[LAK on r²SCAN geometries] low-density amorphous structure of InGaZnO₄ at 5.24 grams per cubic centimetre, In atom (bonded to 6 O; 2.99 Å from the defect) at interstitial H (charge -1; as a hydroxyl; nearest metals Zn at 2.4 Å, In at 2.6 Å, In at 3.0 Å, Ga at 3.2 Å and Ga at 3.2 Å) (remark: such values missed their lab check, which had only other elements; a learned potential made the glass; metals trap two of the electrons, and in HSE06 such forms are almost never as stable as charge +1; includes a lasting rearrangement of the glass): quadrupole coupling C_Q of ¹¹⁵In = -305 MHz